[r2SCAN meta-GGA] PdMo4Ta5 in P4/mmm: optical absorption per unit volume of a small spherical particle in water between 400 and 700 nm = 12 μm²/μm³, optical absorption per unit volume of a small spherical particle in water between 700 and 1350 nm = 3.9 μm²/μm³
[r2SCAN meta-GGA] IrNiSc in Imma: optical absorption per unit volume of a small spherical particle in water between 400 and 700 nm = 13 μm²/μm³, optical absorption per unit volume of a small spherical particle in water between 700 and 1350 nm = 3.6 μm²/μm³
[r2SCAN meta-GGA] In9Y2La in P4/mmm: optical absorption per unit volume of a small spherical particle in water between 400 and 700 nm = 14 μm²/μm³, optical absorption per unit volume of a small spherical particle in water between 700 and 1350 nm = 3.5 μm²/μm³
[r2SCAN meta-GGA] Mo4W3Ta in Pmmm: optical absorption per unit volume of a small spherical particle in water between 400 and 700 nm = 10 μm²/μm³, optical absorption per unit volume of a small spherical particle in water between 700 and 1350 nm = 4.1 μm²/μm³
[r2SCAN meta-GGA] Ga4Au3Sr2Ge in P-4m2: optical absorption per unit volume of a small spherical particle in water between 400 and 700 nm = 21 μm²/μm³, optical absorption per unit volume of a small spherical particle in water between 700 and 1350 nm = 4.2 μm²/μm³
[r2SCAN meta-GGA] eta-Hf3N2: optical absorption per unit volume of a small spherical particle in water between 400 and 700 nm = 21 μm²/μm³, optical absorption per unit volume of a small spherical particle in water between 700 and 1350 nm = 5.0 μm²/μm³
[r2SCAN meta-GGA] IrRh2V in Amm2: optical absorption per unit volume of a small spherical particle in water between 400 and 700 nm = 5.4 μm²/μm³, optical absorption per unit volume of a small spherical particle in water between 700 and 1350 nm = 2.1 μm²/μm³
[r2SCAN meta-GGA] Pb in Im-3m: optical absorption per unit volume of a small spherical particle in water between 400 and 700 nm = 11 μm²/μm³, optical absorption per unit volume of a small spherical particle in water between 700 and 1350 nm = 1.8 μm²/μm³
[r2SCAN meta-GGA] Pd5CaSi in P4/mmm: optical absorption per unit volume of a small spherical particle in water between 400 and 700 nm = 16 μm²/μm³, optical absorption per unit volume of a small spherical particle in water between 700 and 1350 nm = 5.3 μm²/μm³
[r2SCAN meta-GGA] Ru4La2Ge3P in P4mm: optical absorption per unit volume of a small spherical particle in water between 400 and 700 nm = 14 μm²/μm³, optical absorption per unit volume of a small spherical particle in water between 700 and 1350 nm = 7.2 μm²/μm³
[r2SCAN meta-GGA] PtSnSi in R-3m: optical absorption per unit volume of a small spherical particle in water between 400 and 700 nm = 18 μm²/μm³, optical absorption per unit volume of a small spherical particle in water between 700 and 1350 nm = 2.8 μm²/μm³
[r2SCAN meta-GGA] Ba3Ag9Zn2 in Immm: optical absorption per unit volume of a small spherical particle in water between 400 and 700 nm = 30 μm²/μm³, optical absorption per unit volume of a small spherical particle in water between 700 and 1350 nm = 5.3 μm²/μm³